Simulation summary

Crystal & Space group & Method & Remark & Energy of mixing ΔE_mix (reference states: InGa3P3As and InGa3P3Sb, both in space group P1) [meV atom⁻¹] \\
\hline
Ga6In2P6SbAs & P1, no. 1 & PBEsol+D3(BJ) & doubtful: it includes the strain energy of another functional's geometry & 2.293 \\